With DD-RSH-CAM, we obtain for a Ti dopant on an Al site in CuAu-ordered Ga0.5Al0.5As (space group P-4m2, #115) (an ordered alloy) (remark: this method missed its lab check on levels) a FWHM at 300 K of the luminescence from hole capture by a centre of charge -1 of 0.20 eV.

Calculations on the band of the scissor of SiH2 bonded to Si (mixed with the scissor of SiH2 bonded to two Si; one mode per cell) at the reacting site after the step Si2H6(g) → Si2H5* + H* (at the two atoms of one dimer (bare Si and bare Si)) on clean Si(001)-2×1 (2.4 nm² cell) with r²SCAN+rVV10 (remark: the product may have lower forms) yield a wave number (harmonic) of 896 1/cm and a ν̃_harm with H replaced by ²H of 647 1/cm.

Calculations on thermal ALD of Rh on Rh(111) from RhF6, then CH3CH2I, then H2 (doses: 10 Pa for 2 s then 100 Pa for 10 s then 100 Pa for 10 s, with 5 s purges) with a mean-field microkinetic model on rev-vdW-DF2 (worse than guessing on published processes) (remark: this model missed its lab check; saturation is unsure, as dense layers rebuild the surface; no growth of Rh; that may be false, as this functional puts deposition too far uphill; a gap in growth may be false, as a full layer can jam in the model) yield a net Rh growth per cycle at 200 °C of 0.060 atoms/nm².

Calculations on the splitting of adsorbed NH2 into adsorbed NH and one hydrogen adatom on the silicon-terminated (10-11) plane of hexagonal MoSi2 with optB88-vdW//rev-vdW-DF2 (remark: not checked against measurements) yield a ΔE_r (each adsorbed species calculated separately) of 0.10 eV.

Calculations on a Ti atom (bonded to 3 O and 5 C) of gaseous trimethoxo(pentamethylcyclopentadienyl)titanium (Ti(C5Me5)(OMe)3) (isolated molecule) with PBEsol ΔSCF on r²SCAN+rVV10 geometries (remark: less sure for a transition metal in a compound) yield a ΔE_B(Ti 2p3/2) relative to Ti bound to 4 Cl in TiCl4(g) of -3.31 eV.

With PBEsol ΔSCF on r²SCAN+rVV10 geometries, we obtain for a Cl atom (bonded to As; one of 2 alike) of intact adsorbed AsCl3 on pristine Cu(111) (coverage 1.14 per nm²) (remark: not checked against measurements; at best metastable, as a reacted form is lower) a Cl 2p3/2 binding energy plus the adsorbate-free surface's work function minus the 2p3/2 binding energy of Cl bonded to As in gaseous AsCl3 of -2.81 eV.

Calculations on wurtzite Al0.67Sc0.33N containing 8.33 at.% lanthanum relative to total cations ((0001) film at +1% biaxial strain, one quasi-random Al28Sc16La4N48 cell, single domain) with r²SCAN+rVV10 (remark: this method missed its lab check) yield a substrate-clamped piezoelectric constant d33,f in the out-of-plane direction of 13.33 pm/V.

With LAK, we obtain for O on N's site in a stack of amorphous HfO2 between TaN(001) electrodes (in the electrode's outer plane at interface 1, at a site bonded to 1 Hf + 5 Ta, 8.0×10¹³ per cm²) (remark: one site in one model) a Q_Bader(O) of -1.45 e.